oxygen vacancy in low-density amorphous InGaZnO₄ (5.53 g/cm³), S1 (168-atom structural model) by r²SCAN (remark: a learned potential made the glass; not checked against measurements; the RPA puts such levels lower in energy) → CTL (+2/0) depth from the CBM, most stable site at each charge -0.29 eV